Computed values

DFT-LDA predicts that the (100) face of ZnSiO3 in C2/m, no. 12 (11.8 Å thick film) (remark: doubtful: it includes the strain energy of another functional's geometry) has a specific surface energy of 2.20 J/m2.
GGA-PBE gives breithauptite (NiSb) an electronic density of states near the Fermi level (within about 0.4 eV) of 0.597 states/eV per atom.
GGA-PBEsol predicts that a neutral Nb antisite on the Ta site in TiNb2TaC4 in P2/m, no. 10 (vs. pure elements, 32 atoms/cell) (remark: doubtful: it includes the strain energy of another functional's geometry) has an E_f of 0.19 eV.
DFT-LDA gives the (11-20) face of ordered Ga0.2Al0.8As in R3m, no. 160 (4.1 Å thick film) a theoretical band gap E_g of 1.85 eV.
GGA-PBEsol predicts that HfTaSe4 in P2/m, no. 10 (remark: doubtful: it includes the strain energy of another functional's geometry) has an enthalpy of formation of -1.05 eV per atom.
optB88-vdW gives the (100) face of BaZnOS in Cmcm, no. 63 (3.9 Å thick film) an electron affinity of 1.49 eV.
PET-OMAD-S (machine-learned potential) gives the (100) surface of Ti2CSi in Imm2 (5.9 Å film) a specific surface energy of 2.32 J/m2.
GGA-PBE predicts that W substituting for Nb in ordered Ta0.5Nb0.5C in Pmma, no. 51 (substitution level 1/8) has an electronic density of states near the Fermi level (within about 0.4 eV) of 0.405 states/eV per atom.
PBE0@PBE predicts that a 2D sheet of HfZr2Se6 in R-3, no. 148 (1L nanosheet) has a theoretical minimum direct band gap of 2.873 eV.
r²SCAN predicts that the (0001) face of Mn3Pt in P6_3/mmc, no. 194 (7.9 Å thick film) (remark: doubtful) has a specific surface energy of 2.74 J/m2.
r²SCAN predicts that the (10-10) surface of Al2S3 in R-3c (5.2 Å film) has a specific surface energy of 0.28 J/m2.
GGA-PBEsol predicts that Ti3Co3GeSi2 in P-62m, no. 189 has an enthalpy of formation of -0.79 eV per atom.